HSE gives LaMnSbO6 (space group P312) (at 6 GPa) (remark: doubtful) a conduction-band effective mass of 1.85 m₀. r²SCAN predicts that Y4ZnPdAu2Al8 (space group Cm, No. 8) has an average volume per atom of 19.1 Å³ per atom.